First-principles data

| Formula | Case | Method | Remark | Result |
|---|---|---|---|---|
| an antiparallel bilayer of WS2 sliding from AbA BaB to AbA CbC stacking | sites lettered from the bottom, anions in capitals | rev-vdW-DF2 | not checked against measurements; this method probably binds layers somewhat too strongly | AbA BaB interlayer binding energy 22.59 meV/Å²; barrier height ΔE for sliding out of the AbA BaB registry 23.84 meV per unit cell; area-normalised barrier to interlayer sliding from AbA BaB stacking 2.739 meV/Å²; energy barrier Eb for sliding away from the AbA CbC registry 4.77 meV per unit cell |
| stack of 5 MoSe₂ monolayers in AbA/BcB/AbA/BcB/CaC order from the bottom | stacking written from the bottom layer up, anion sites capitalized | r²SCAN+rVV10 | not checked against measurements | interlayer binding energy Eb per interface 21.73 meV/Å² |
| bilayer of SnSSe (S-Sn-Se from the bottom) sliding from AbC AbC to AbC BcA stacking | stacking written from the bottom layer up, anion sites capitalized | rev-vdW-DF2 | not checked against measurements; sensitive to the choice of valence shells | Eb in AbC AbC stacking 18.02 meV/Å²; sliding energy barrier from AbC AbC stacking 33.18 meV per unit cell; sliding barrier per area out of AbC AbC stacking 2.713 meV/Å²; interlayer sliding barrier out of the AbC BcA stacking 7.24 meV per unit cell; τ_max for interlayer sliding out of AbC AbC stacking 514 MPa |
| heterostructure of monolayer MoS₂ on polar monolayer CuBiP₂S₆ | commensurate 2×2 on 1×1 cell with the polar layer strained, its dipole moment away from MoS₂, contact on the side without Cu | optB86b-vdW | not checked against measurements; this method probably binds layers somewhat too strongly | Eb 19.82 meV/Å² |
| a 5-layer stack of MoS2 in AbA BcB CbC AcA CbC stacking | sites lettered from the bottom, anions in capitals | rev-vdW-DF2 | not checked against measurements; this method probably binds layers somewhat too strongly | interlayer binding energy Eb per interface 22.69 meV/Å² |
| heterostructure of monolayer SnS₂ on polar monolayer CuInP₂Se₆ | cells: √3×√3 on 1×1, rotation: 30°, strained to fit: polar layer, its dipole: toward SnS₂, its contact side: with Cu | rev-vdW-DF2 | not checked against measurements; sensitive to the choice of valence shells | Eb 18.61 meV/Å²; interlayer distance between facing atomic planes 3.060 angstrom |
| a bilayer of SnSSe (S-Sn-Se from the bottom) on PtSe2 sliding from AbC AcB to AbC BaC stacking | sites lettered from the bottom, anions in capitals, strained to a common lattice | optB86b-vdW | not checked against measurements; rough, as the gap is nearly or fully closed; sensitive to the choice of valence shells | interlayer binding energy per area in AbC BaC stacking 21.53 meV/Å²; sliding barrier out of AbC BaC stacking 25.47 meV per unit cell; interlayer sliding barrier per area (AbC BaC start) 2.115 meV/Å²; sliding barrier out of AbC AcB stacking 13.76 meV per unit cell; maximum interlayer shear stress for sliding out of AbC BaC stacking 428 MPa |
| a 3-layer stack of GaSe in AbbA BccB CbbC stacking | sites lettered from the bottom, anions in capitals | optB86b-vdW | not checked against measurements; sensitive to the choice of valence shells | interlayer binding energy Eb per interface 18.63 meV/Å² |
| SnSSe(Se-Sn-S)/ZrSe₂ on sliding AbC AcB → AbC BaC, SnSSe on top and its atoms listed from the bottom | atomic planes listed from the bottom, A/B/C for anions, layers strained to share one in-plane unit cell | DFT-LDA | not checked against measurements; rough, as the gap is nearly or fully closed; the LDA lacks long-range dispersion | interlayer binding energy per area in AbC AcB stacking 13.91 meV/Å² |
| bilayer of α-In2Se3-type In2Te3 (fourfold side down) sliding from AbBcA BaAcB to AbBcA CbBaC stacking | stacking written from the bottom layer up, anion sites capitalized | rev-vdW-DF2 | not checked against measurements; rough, as the gap is nearly or fully closed; a layer's own planes slip at some shifts, so it may keep its form only by symmetry; sensitive to the choice of valence shells | interlayer binding energy (in AbBcA CbBaC stacking) 17.41 meV/Å²; peak interlayer shear stress (out of AbBcA CbBaC stacking) 398 MPa |
| an antiparallel bilayer of MoSi2N4 sliding from AbBcBbA BaAcAaB to AbBcBbA CbBaBbC stacking | sites lettered from the bottom, anions in capitals | optB86b-vdW | not checked against measurements; this method probably binds layers somewhat too strongly | interlayer binding energy (in AbBcBbA BaAcAaB stacking) 29.26 meV/Å²; sliding barrier (out of AbBcBbA BaAcAaB stacking) 38.43 meV per unit cell; sliding barrier per area (out of AbBcBbA BaAcAaB stacking) 5.266 meV/Å²; sliding barrier (out of AbBcBbA CbBaBbC stacking) 0.64 meV per unit cell |
| bilayer of GaSe-type GaInSe2 (Se-In-Ga-Se from the bottom) on SnSe2 sliding from AbC AbbA to AbC BccB stacking | atomic planes listed from the bottom, A/B/C for anions, layers strained to share one in-plane unit cell | rev-vdW-DF2 | not checked against measurements; sensitive to the choice of valence shells | interlayer binding energy (in AbC AbbA stacking) 17.21 meV/Å²; E_barrier for interlayer sliding out of AbC AbbA stacking 22.38 meV per unit cell; ΔE_slide/A out of AbC AbbA stacking 1.725 meV/Å²; sliding barrier out of AbC BccB stacking 14.14 meV per unit cell; peak interlayer shear stress (out of AbC AbbA stacking) 367 MPa |
| WSe₂ (4 ML, layer sequence AbA BcB AbA BcB) | stacking written from the bottom layer up, anion sites capitalized | rev-vdW-DF2 | not checked against measurements; sensitive to the choice of valence shells | interlayer binding energy Eb per interface 22.44 meV/Å² |
| antiparallel bilayer of GaSe-type InS on SnSe2 sliding from AbC AccA to AbC BaaB stacking | atomic planes listed from the bottom, A/B/C for anions, layers strained to share one in-plane unit cell | DFT-LDA | not checked against measurements; the LDA lacks long-range dispersion | interlayer binding energy (in AbC AccA stacking) 10.44 meV/Å² |
| bilayer of BiTeI (I-Bi-Te from the bottom) on BiTeI (Te-Bi-I from the bottom) sliding from AbC AbC to AbC BcA stacking | stacking written from the bottom layer up, anion sites capitalized | optB86b-vdW | not checked against measurements; sensitive to the choice of valence shells | Eb in AbC AbC stacking 16.45 meV/Å²; sliding energy barrier from AbC AbC stacking 19.49 meV per unit cell; sliding barrier per area out of AbC AbC stacking 1.194 meV/Å²; interlayer sliding barrier out of the AbC BcA stacking 16.19 meV per unit cell; τ_max for interlayer sliding out of AbC AbC stacking 236 MPa |
| ZrSSe/HfSe₂ heterobilayer (ZrSSe on top, ordered S-Zr-Se from the bottom) under interlayer sliding from AbC AbC to AbC BcA stacking | atomic planes listed from the bottom, A/B/C for anions, layers strained to share one in-plane unit cell | DFT-LDA | not checked against measurements; rough, as the gap is nearly or fully closed; the LDA lacks long-range dispersion | Eb in AbC AbC stacking 13.24 meV/Å² |
| bilayer of H-WSeTe (Se-W-Te from the bottom) sliding from AbA BcB to AbA CaC stacking | stacking written from the bottom layer up, anion sites capitalized | DFT-LDA | not checked against measurements; the LDA lacks long-range dispersion | interlayer binding energy (in AbA BcB stacking) 13.98 meV/Å² |
| a bilayer of boron phosphide on MoSSe (S-Mo-Se from the bottom) sliding from AbA Bc to AbA Ca stacking | sites lettered from the bottom, anions in capitals, strained to a common lattice | DFT-LDA | not checked against measurements; the LDA lacks long-range dispersion | interlayer binding energy (in AbA Bc stacking) 14.04 meV/Å² |
| a 4-layer stack of GaS in AbbA BccB CaaC AbbA stacking | sites lettered from the bottom, anions in capitals | optB86b-vdW | not checked against measurements; this method probably binds layers somewhat too strongly | interlayer binding energy Eb per interface 19.26 meV/Å² |
| PtSSe/PtS₂ heterobilayer (PtSSe on top, ordered Se-Pt-S from the bottom) under interlayer sliding from AbC AbC to AbC BcA stacking | atomic planes listed from the bottom, A/B/C for anions, layers strained to share one in-plane unit cell | DFT-LDA | not checked against measurements; the LDA lacks long-range dispersion | Eb in AbC AbC stacking 17.58 meV/Å² |
| bilayer of BiTeCl (Te-Bi-Cl from the bottom) on BiTeCl (Cl-Bi-Te from the bottom) sliding from AcB CbA to AcB AcB stacking | stacking written from the bottom layer up, anion sites capitalized | optB86b-vdW | not checked against measurements; sensitive to the choice of valence shells | interlayer binding energy (in AcB AcB stacking) 19.48 meV/Å²; sliding barrier (out of AcB AcB stacking) 32.07 meV per unit cell; sliding barrier per area (out of AcB AcB stacking) 2.064 meV/Å²; sliding barrier (out of AcB CbA stacking) 15.79 meV per unit cell; peak interlayer shear stress (out of AcB AcB stacking) 414 MPa |
| monolayer ZrS2 on a polar monolayer of CuBiP2S6 | √3×√3 on 1×1 cells, rotated by 30°, the polar layer strained to fit, the polar layer's dipole away from ZrS2, which lies on its side without the Cu | optB86b-vdW | not checked against measurements; this method probably binds layers somewhat too strongly | Eb 20.53 meV/Å² |
| monolayer boron phosphide on a polar monolayer of CuInP2Se6 | 2×2 on 1×1 cells, the polar layer strained to fit, the polar layer's dipole towards boron phosphide, which lies on its side with the Cu | rev-vdW-DF2 | not checked against measurements; sensitive to the choice of valence shells | Eb 17.68 meV/Å²; interlayer distance between facing atomic planes 3.560 angstrom |
| bilayer of GaSe-type GaInS2 (S-In-Ga-S from the bottom) on PtSe2 sliding from AbC AbbA to AbC BccB stacking | atomic planes listed from the bottom, A/B/C for anions, layers strained to share one in-plane unit cell | r²SCAN+rVV10 | not checked against measurements | interlayer binding energy (in AbC BccB stacking) 16.65 meV/Å²; sliding barrier out of AbC BccB stacking 17.22 meV per unit cell; sliding barrier per area (out of AbC BccB stacking) 1.454 meV/Å²; E_barrier for interlayer sliding out of AbC AbbA stacking 13.76 meV per unit cell |